Computed values

Meep, on r2SCAN with the gap of HSE06 run on ZnAl2S4 [Fd-3m] finished: efficiency η of a metalens zone (λ = 532 nm) = 59 %